Compound & Symmetry & Method & Result \\
\hline
Sc$_{2}$GeTe & #160 & DFT (r2SCAN) & mean Bader effective charge Q$_{B}$ of Sc 1.59 e; mean Bader effective charge Q$_{B}$ of Ge -1.89 e; mean Bader effective charge Q$_{B}$ of Te -1.28 e \\
SbF$_{3}$ & #12 & r2SCAN+rVV10 & mean Bader effective charge Q$_{B}$ of Sb 2.25 e; mean Bader effective charge Q$_{B}$ of F -0.75 e \\
CrCoAs & #62 & DFT (r2SCAN) & principal EFG component V$_{zz}$ at the Cr site -1.65 ×10²¹ V/m²; Cr-site field-gradient asymmetry parameter 0.47; magnitude of C$_{Q}$(Cr) 5.97 MHz; highest ν$_{NQR}$(Cr) 3.10 MHz; principal EFG component V$_{zz}$ at the Co site 1.15 ×10²¹ V/m²; Co-site field-gradient asymmetry parameter 0.29 \\
Sr2AuP2 & C2/m & r2SCAN+rVV10 & Sr 4d partial density of states at the Fermi level per eV per Sr atom 0.054; Au 5d partial density of states at the Fermi level per eV per Au atom 0.008; P 3p partial density of states at the Fermi level per eV per P atom 0.021 \\